Calculated properties

tantalum nitride (110)–single-layer palladium diselenide interface by r2SCAN+rVV10 with HSE06 band edges (remark: the sheet didn't stay whole; this method failed a lab check: a barrier's change between two contacts, against spectra) => electron injection barrier 1.411 eV, hole injection barrier 0.834 eV
I-42d ZnGeAs2(100) on Fd-3m Ge(100), fit 2 by r2SCAN+rVV10 => work of separation W_sep 1.37 J/m2, closest atomic contact across the interface 2.46 Å, dipole at the interface 0.27 eV
largely disordered Ti₃Ba gate on a-HfO₂, with 4.5 O/nm² at the interface by r²SCAN (remark: a learned potential made the glass; this method failed its lab check) => effective gate work function φm,eff 3.383 eV
SmRh(110)/zinc telluride (110) interface by r2SCAN+rVV10 (remark: this method failed a lab check: work of separation) => ideal work of separation 1.68 J/m2
iron(110) on top of zirconia(110) (polar orthorhombic hafnia type) by r2SCAN+rVV10 => interfacial separation 1.78 Å
barium hexafluorosilicate (11-20)/Ca₄Bi₂O(001) heterojunction by r2SCAN+rVV10 with HSE06 band edges => ΔEv (BaSiF₆ relative to Ca₄Bi₂O) -7.84 eV, ΔEc (BaSiF₆ relative to Ca₄Bi₂O) 1.55 eV
largely disordered Lu₃Nb gate on a-HfO₂, with 7 O/nm² at the interface by r²SCAN (remark: a learned potential made the glass) => electrode work function (WF) after interface cleavage 3.365 eV
F-43m GaP(110) on R-3c LaAlO3(10-14) by r2SCAN+rVV10 => ideal work of separation 1.58 J/m2, minimum distance across the interface d_min 1.95 Å, interfacial dipole energy 1.70 eV
indium monoselenide (0001) (P6₃/mmc)/Ba₃P₂O₈(0001) interface by r2SCAN+rVV10 => ideal work of separation 0.22 J/m2, minimum distance across the interface d_min 3.39 Å, interfacial dipole energy 0.41 eV
P63/mmc Tb(0001) on P63/mmc WSe2(0001) by r2SCAN+rVV10 => minimum distance across the interface d_min 2.85 Å, interfacial dipole energy -0.93 eV
Pd₃Sn contact on c-BN(001) by r²SCAN => interfacial energy per unit area (γ_int) 5.01 J/m2
Fm-3m Co2FeGa(110) on Cmc21 HfGeTe4(010) by r2SCAN+rVV10 => minimum distance across the interface d_min 2.49 Å, interfacial dipole energy -0.03 eV
WIr₃ contact on germanium(001) by r²SCAN => interfacial energy per unit area (γ_int) 1.13 J/m2
AlAsSb (56.25% Sb)–Zn₀.₆₂₅Cd₀.₁₂₅Mg₀.₂₅S₀.₃₁₂₅Te₀.₆₈₇₅ heterointerface on InAs(110) by HSE06 + SOC => ΔEv (AlAs₀.₄₃₇₅Sb₀.₅₆₂₅ relative to Zn₀.₆₂₅Cd₀.₁₂₅Mg₀.₂₅S₀.₃₁₂₅Te₀.₆₈₇₅) 0.684 eV, computed band gap of AlAs₀.₄₃₇₅Sb₀.₅₆₂₅ 1.442 eV, computed band gap of Zn₀.₆₂₅Cd₀.₁₂₅Mg₀.₂₅S₀.₃₁₂₅Te₀.₆₈₇₅ 1.702 eV
HgZnS (56.25% Hg)–Zn₀.₈₁₂₅Mg₀.₁₈₇₅S₀.₅Se₀.₅ heterointerface on GaAs(001) by HSE06 + SOC => ΔEc (Zn₀.₈₁₂₅Mg₀.₁₈₇₅S₀.₅Se₀.₅ relative to Hg₀.₅₆₂₅Zn₀.₄₃₇₅S) 1.304 eV, ΔEv (Hg₀.₅₆₂₅Zn₀.₄₃₇₅S relative to Zn₀.₈₁₂₅Mg₀.₁₈₇₅S₀.₅Se₀.₅) 0.115 eV, computed band gap of Hg₀.₅₆₂₅Zn₀.₄₃₇₅S 1.402 eV, computed band gap of Zn₀.₈₁₂₅Mg₀.₁₈₇₅S₀.₅Se₀.₅ 2.820 eV
Fd-3m PrPt2(110) on Fm-3m TiC(100) by r2SCAN+rVV10 => ideal work of separation 2.64 J/m2, minimum distance across the interface d_min 2.06 Å, contact potential -1.19 eV
In₀.₃₇₅Ga₀.₆₂₅As₀.₉₃₇₅Sb₀.₀₆₂₅–InGaAs (56.25% In) heterointerface on InP(110) by HSE06 + SOC => ΔEc (In₀.₅₆₂₅Ga₀.₄₃₇₅As relative to In₀.₃₇₅Ga₀.₆₂₅As₀.₉₃₇₅Sb₀.₀₆₂₅) -0.005 eV, ΔEv (In₀.₃₇₅Ga₀.₆₂₅As₀.₉₃₇₅Sb₀.₀₆₂₅ relative to In₀.₅₆₂₅Ga₀.₄₃₇₅As) 0.092 eV, computed band gap of In₀.₃₇₅Ga₀.₆₂₅As₀.₉₃₇₅Sb₀.₀₆₂₅ 0.522 eV, computed band gap of In₀.₅₆₂₅Ga₀.₄₃₇₅As 0.608 eV
YPt₂(100)/barium tungstate (001) interface by r2SCAN+rVV10 (remark: this method failed a lab check: work of separation) => ideal work of separation 1.40 J/m2
silver(111)/Ba₂OTe(001) interface by r2SCAN+rVV10 => minimum distance across the interface d_min 3.03 Å, interfacial dipole energy 1.85 eV
Hf₃Ge(100)/Lu₂WO₆(100) Schottky contact by r2SCAN+rVV10 with HSE06 band edges (remark: this method failed a lab check: a barrier's change between two metals on one substrate) => electron injection barrier 0.45 eV, hole injection barrier 4.29 eV
lanthanum phosphide (100)/cubic cadmium selenide (100) heterojunction by r2SCAN+rVV10 with HSE06 band edges => ΔEv (LaP relative to CdSe) 0.85 eV, ΔEc (LaP relative to CdSe) -0.47 eV
Al3Sc(111) on K-ended KMgF3(001) (cubic perovskite structure) by r2SCAN+rVV10 (remark: the interface didn't stay intact; this method failed a lab check: a work of adhesion's change between two substrates) => ideal work of separation 0.37 J/m2, work of adhesion (capped at twice the metal surface energy) 0.37 J/m2, equilibrium contact angle 139 deg
two-layer Ta₂CS₂ slab by r2SCAN+rVV10 => interfacial normal stiffness 79.7 GPa/nm, interfacial shear stiffness 20.3 GPa/nm, vertical distance between the layers' facing surface atoms 3.058 Å
Pm-3m VTc(111) on P-3c1 Mg4Nb2O9(0001) by r2SCAN+rVV10 => minimum distance across the interface d_min 1.92 Å, interfacial dipole energy 1.58 eV
arsenic(0001)/scandium vanadate (101) interface by r2SCAN+rVV10 => minimum distance across the interface d_min 2.93 Å, interfacial dipole energy -0.06 eV
molybdenum mononitride (10-11)/BaSiN₂(010) interface by r2SCAN+rVV10 => minimum distance across the interface d_min 2.41 Å, interfacial dipole energy 3.87 eV
interfacial Co occupying the Ti site in the C54-TiSi₂(311)/Si(111) contact, 1.3×10¹⁴ per cm² by r²SCAN (remark: another sort of site lies lower; an idealized interface; this method failed its lab check) => n-type Schottky barrier ΦBn 0.34 eV, Schottky barrier height to p-type material, φBp 0.44 eV
GdB6 on ZnO(0001) by r2SCAN with HSE06 band edges (remark: this method failed its lab check; 4f levels left out) => electron injection barrier -1.18 eV, hole injection barrier 3.68 eV
titanium disilicide (001) (Fddd)/AlB2-type yttrium disilicide (11-20) interface by r2SCAN+rVV10 => ideal work of separation 1.97 J/m2, minimum distance across the interface d_min 2.42 Å, contact potential 0.07 eV
Sc₅Si₃(10-10)/magnesium ditelluride (110) interface by r2SCAN+rVV10 (remark: this method failed a lab check: work of separation) => ideal work of separation 2.13 J/m2
F-43m BeTe(110) on I-42d CdSnP2(110) by r2SCAN+rVV10 with dielectric-dependent hybrid r2SCAN band edges (remark: not checked against measurements) => ΔEv (BeTe relative to CdSnP₂) -0.09 eV, ΔEc (BeTe relative to CdSnP₂) 1.34 eV
P-3m1 Pr2O2S(0001) on P63/mmc InSe(0001) by r2SCAN+rVV10 with HSE06 band edges (remark: 4f levels left out) => ΔEv (Pr₂O₂S relative to InSe) 0.34 eV, ΔEc (Pr₂O₂S relative to InSe) 3.09 eV